Calculated properties

crystal  symmetry  functional  result
CuGa2  I4/mcm  DFT-r2SCAN  quadrupole coupling size (Ga) 13.5 MHz; highest NQR line (Ga) 7.20 MHz
Sr2MgBiSb  Cmc2_1  r2SCAN+rVV10  quadrupole coupling size (Bi) 205 MHz; highest NQR line (Bi) 33.9 MHz; field gradient Vzz (Sb) 10.3 ×10²¹ V/m²; field gradient's asymmetry (Sb) 0.51; quadrupole coupling size (Sb) 135 MHz; highest NQR line (Sb) 38.8 MHz
LaNiPtAl  R3m  DFT-r2SCAN  quadrupole coupling size (Ni) 13.3 MHz; highest NQR line (Ni) 6.66 MHz; field gradient Vzz (Al) 3.72 ×10²¹ V/m²; field gradient's asymmetry (Al) 0.00; quadrupole coupling size (Al) 13.2 MHz; highest NQR line (Al) 3.96 MHz
Rb5AsS4Cl2  Amm2  r2SCAN+rVV10  quadrupole coupling size (Cl) 3.56 MHz; highest NQR line (Cl) 1.81 MHz
SrAsS3  P2_1/c  r2SCAN+rVV10  quadrupole coupling size (As) 9.96 MHz; highest NQR line (As) 5.41 MHz
RbNa(BF4)2  R-3m  DFT-r2SCAN  quadrupole coupling size (Na) 1.76 MHz; highest NQR line (Na) 0.879 MHz; field gradient Vzz (B) -0.084 ×10²¹ V/m²; field gradient's asymmetry (B) 0.00; quadrupole coupling size (B) 0.082 MHz; highest NQR line (B) 0.041 MHz
C11H11NO4S  P-1  r2SCAN+rVV10  quadrupole coupling size (S) 5.89 MHz; highest NQR line (S) 2.95 MHz
C9H9Cl2NO  P-1  r2SCAN+rVV10  quadrupole coupling size (N) 6.54 MHz; highest NQR line (N) 6.03 MHz